{"formula": "BaAl2P2", "sg": "P21/c", "xc": "HSE06 + SOC", "intrinsic carrier concentration ni at T = 900 K [cm⁻³]": 1.6e+16}
{"formula": "Ag2PdF6", "sg": "P42/mnm", "xc": "r2SCAN + SOC", "remark": "The undoped crystal's own electrons and holes change the coefficient by 10 μV/K or more up to 10¹⁸ per cm³ at 600 K and up to 10²⁰ at 900 K, and the second set's often at heavier doping and lower temperature too. Those values, of which some even have their sign reversed, hang on the gap, and on giving electrons and holes the same relaxation time. r2SCAN usually makes a gap too narrow. HSE06 gives these bands a gap of 1.92 eV; The holes are so heavy that they may hop rather than move in bands, which the calculation assumes", "intrinsic carrier concentration ni at T = 600 K [cm⁻³]": 9.9e+16, "intrinsic carrier concentration ni at T = 900 K [cm⁻³]": 4.1e+18}
{"formula": "orthorhombic Hg3STe2", "sg": "Cmc21", "xc": "r2SCAN + SOC", "remark": "The undoped crystal's own electrons and holes change the coefficient by 10 μV/K or more up to 10¹⁹ per cm³ at 300 K, up to 10²⁰ at 600 K and up to 10²⁰ at 900 K, and the second set's often at heavier doping and lower temperature too. Those values, of which some even have their sign reversed, hang on the gap, and on giving electrons and holes the same relaxation time. r2SCAN usually makes a gap too narrow", "intrinsic carrier concentration ni at T = 300 K [cm⁻³]": 1.9e+18, "intrinsic carrier concentration ni at T = 600 K [cm⁻³]": 6.3e+18, "intrinsic carrier concentration ni at T = 900 K [cm⁻³]": 1.3e+19}
{"formula": "monoclinic Cu2S2Se2SiZn", "sg": "C2", "xc": "r2SCAN + SOC", "intrinsic carrier concentration ni at T = 900 K [cm⁻³]": 3e+16}
{"formula": "trigonal Ba3Bi2MgO9", "sg": "P-3m1", "xc": "r2SCAN + SOC", "remark": "The undoped crystal's own electrons and holes change the coefficient by 10 μV/K or more up to 10²¹ per cm³ at 300 K, up to 10²¹ at 600 K and up to 10²¹ at 900 K, and the second set's often at heavier doping and lower temperature too. Those values, of which some even have their sign reversed, hang on the overlap, and on giving electrons and holes the same relaxation time. r2SCAN can close a real gap. HSE06 gives these bands a gap of 0.74 eV", "intrinsic carrier concentration ni at T = 300 K [cm⁻³]": 1.7e+19, "intrinsic carrier concentration ni at T = 600 K [cm⁻³]": 4.3e+19, "intrinsic carrier concentration ni at T = 900 K [cm⁻³]": 8e+19}
{"formula": "Ca2HfZrN4", "sg": "P2/m", "xc": "r2SCAN + SOC", "remark": "The undoped crystal's own electrons and holes change the coefficient by 10 μV/K or more up to 10¹⁸ per cm³ at 900 K, and the second set's often at heavier doping and lower temperature too. Those values hang on the gap, and on giving electrons and holes the same relaxation time. r2SCAN usually makes a gap too narrow. HSE06 gives these bands a gap of 1.37 eV", "intrinsic carrier concentration ni at T = 600 K [cm⁻³]": 1.9e+16, "intrinsic carrier concentration ni at T = 900 K [cm⁻³]": 5.4e+17}
{"formula": "tetragonal CdHgTe2", "sg": "P-4m2", "xc": "r2SCAN + SOC", "remark": "The undoped crystal's own electrons and holes change the coefficient by 10 μV/K or more up to 10¹⁸ per cm³ at 300 K, up to 10¹⁹ at 600 K and up to 10¹⁹ at 900 K, and the second set's often at heavier doping and lower temperature too. Those values, of which some even have their sign reversed, hang on the gap, and on giving electrons and holes the same relaxation time. r2SCAN usually makes a gap too narrow. HSE06 gives these bands a gap of 0.45 eV", "intrinsic carrier concentration ni at T = 300 K [cm⁻³]": 1.5e+17, "intrinsic carrier concentration ni at T = 600 K [cm⁻³]": 1.2e+18, "intrinsic carrier concentration ni at T = 900 K [cm⁻³]": 3.6e+18}
{"formula": "3R-MoSe2", "sg": "R3m", "xc": "r2SCAN + SOC", "remark": "The undoped crystal's own electrons and holes change the coefficient by 10 μV/K or more up to 10¹⁸ per cm³ at 900 K, and the second set's often at heavier doping and lower temperature too. Those values hang on the gap, and on giving electrons and holes the same relaxation time. r2SCAN usually makes a gap too narrow. HSE06 gives these bands a gap of 1.37 eV", "intrinsic carrier concentration ni at T = 600 K [cm⁻³]": 8.1e+15, "intrinsic carrier concentration ni at T = 900 K [cm⁻³]": 4.3e+17}
{"formula": "Y4N2Te2S", "sg": "C2/m", "xc": "HSE06 + SOC", "intrinsic carrier concentration ni at T = 900 K [cm⁻³]": 1.2e+16}
{"formula": "monoclinic BiPSnSr2", "sg": "P21/m", "xc": "HSE06 + SOC", "intrinsic carrier concentration ni at T = 300 K [cm⁻³]": 2.4e+15, "intrinsic carrier concentration ni at T = 600 K [cm⁻³]": 4.1e+17, "intrinsic carrier concentration ni at T = 900 K [cm⁻³]": 3.3e+18}
{"formula": "trigonal PtSSe", "sg": "P3m1", "xc": "r2SCAN + SOC", "remark": "The undoped crystal's own electrons and holes change the coefficient by 10 μV/K or more up to 10¹⁸ per cm³ at 300 K, up to 10¹⁹ at 600 K and up to 10²⁰ at 900 K, and the second set's often at heavier doping and lower temperature too. Those values, of which some even have their sign reversed, hang on the gap, and on giving electrons and holes the same relaxation time. r2SCAN usually makes a gap too narrow. HSE06 gives these bands a gap of 0.58 eV", "intrinsic carrier concentration ni at T = 300 K [cm⁻³]": 1.5e+17, "intrinsic carrier concentration ni at T = 600 K [cm⁻³]": 7.3e+18, "intrinsic carrier concentration ni at T = 900 K [cm⁻³]": 3.9e+19}
{"formula": "trigonal As2CaMg2", "sg": "P-3m1", "xc": "HSE06 + SOC", "intrinsic carrier concentration ni at T = 900 K [cm⁻³]": 9.1e+14}
{"formula": "orthorhombic CdCsLaTe3", "sg": "Cmcm", "xc": "r2SCAN + SOC", "intrinsic carrier concentration ni at T = 900 K [cm⁻³]": 8.3e+14}
{"formula": "trigonal magnesium antimonide", "xc": "r2SCAN + SOC", "remark": "The undoped crystal's own electrons and holes change the coefficient by 10 μV/K or more up to 10¹⁸ per cm³ at 600 K and up to 10¹⁹ at 900 K, and the second set's often at heavier doping and lower temperature too. Those values, of which some even have their sign reversed, hang on the gap, and on giving electrons and holes the same relaxation time. r2SCAN usually makes a gap too narrow. HSE06 gives these bands a gap of 0.48 eV", "intrinsic carrier concentration ni at T = 300 K [cm⁻³]": 1.1e+15, "intrinsic carrier concentration ni at T = 600 K [cm⁻³]": 3.9e+17, "intrinsic carrier concentration ni at T = 900 K [cm⁻³]": 3.8e+18}
{"formula": "rhombohedral Cd4Te5Zn", "sg": "R3m", "xc": "r2SCAN + SOC", "remark": "The undoped crystal's own electrons and holes change the coefficient by 10 μV/K or more up to 10¹⁸ per cm³ at 900 K, and the second set's often at heavier doping and lower temperature too. Those values hang on the gap, and on giving electrons and holes the same relaxation time. r2SCAN usually makes a gap too narrow. HSE06 gives these bands a gap of 1.28 eV", "intrinsic carrier concentration ni at T = 600 K [cm⁻³]": 1.2e+15, "intrinsic carrier concentration ni at T = 900 K [cm⁻³]": 5.3e+16}
{"formula": "orthorhombic Al2Ru", "sg": "Fddd", "xc": "r2SCAN + SOC", "remark": "The undoped crystal's own electrons and holes change the coefficient by 10 μV/K or more up to 10¹⁸ per cm³ at 300 K, up to 10¹⁹ at 600 K and up to 10¹⁹ at 900 K, and the second set's often at heavier doping and lower temperature too. Those values hang on the gap, and on giving electrons and holes the same relaxation time. HSE06 gives these bands a gap of 0.58 eV", "intrinsic carrier concentration ni at T = 300 K [cm⁻³]": 7.2e+17, "intrinsic carrier concentration ni at T = 600 K [cm⁻³]": 9.1e+18, "intrinsic carrier concentration ni at T = 900 K [cm⁻³]": 2.9e+19}